| Crystal | Space group | Theory | Result |
|---|---|---|---|
| LaRuSi2 | P2_1/m, no. 11 | r2SCAN | elastic tensor component C44 65.4 GPa; elastic tensor component C55 64.5 GPa; elastic tensor component C66 77.4 GPa; elastic tensor component C15 -14.2 GPa; elastic tensor component C25 22.0 GPa; elastic tensor component C35 -18.5 GPa |
| ε-tricobalt nitride | - | r2SCAN | elastic tensor component C11 322 GPa; elastic tensor component C12 127 GPa; elastic tensor component C13 153 GPa; elastic tensor component C33 319 GPa; elastic tensor component C44 103 GPa |
| Au5Zn2Al2 | C2/m, no. 12 | r2SCAN | elastic tensor component C11 140 GPa; elastic tensor component C12 105 GPa; elastic tensor component C13 104 GPa; elastic tensor component C22 173 GPa; elastic tensor component C23 84.0 GPa; elastic tensor component C33 187 GPa |
| Sc2MgRu | P4/mmm | r2SCAN | elastic tensor component C11 190 GPa; elastic tensor component C12 30.7 GPa; elastic tensor component C13 50.4 GPa; elastic tensor component C33 74.3 GPa; elastic tensor component C44 54.6 GPa; elastic tensor component C66 22.1 GPa |
| HoNi2B2 | C2/c, no. 15 | r2SCAN | elastic tensor component C46 -19.7 GPa |
| Ag2PO4 | P-1, no. 2 | r2SCAN | elastic tensor component C24 -2.7 GPa; elastic tensor component C25 3.0 GPa; elastic tensor component C26 -9.9 GPa; elastic tensor component C34 2.0 GPa; elastic tensor component C35 19.5 GPa; elastic tensor component C36 -6.4 GPa |
| NbS2Cl2 | C2/m | r²SCAN+rVV10 | elastic tensor component C44 8.1 GPa; elastic tensor component C55 7.2 GPa; elastic tensor component C66 48.6 GPa; elastic tensor component C15 0.3 GPa; elastic tensor component C25 -1.1 GPa; elastic tensor component C35 1.6 GPa |
| RbYbBr3 | Pnma | r²SCAN+rVV10 | elastic tensor component C44 9.2 GPa; elastic tensor component C55 15.3 GPa; elastic tensor component C66 11.9 GPa |
| Ba2InSn6 | P-3m1, no. 164 | r2SCAN | elastic tensor component C11 59.5 GPa; elastic tensor component C12 31.9 GPa; elastic tensor component C13 25.9 GPa; elastic tensor component C33 67.7 GPa; elastic tensor component C44 19.1 GPa; elastic tensor component C14 -0.8 GPa |
| Sc6MgRh5 | Immm | r2SCAN | elastic tensor component C11 191 GPa; elastic tensor component C12 97.0 GPa; elastic tensor component C13 90.2 GPa; elastic tensor component C22 188 GPa; elastic tensor component C23 92.2 GPa; elastic tensor component C33 198 GPa |
| Pt4B3 | C2/c, no. 15 | r2SCAN | elastic tensor component C44 34.3 GPa; elastic tensor component C55 42.5 GPa; elastic tensor component C66 24.3 GPa; elastic tensor component C15 22.3 GPa; elastic tensor component C25 26.8 GPa; elastic tensor component C35 -18.8 GPa |
| KGaCr2O8 | C2/m | r2SCAN | elastic tensor component C46 1.2 GPa |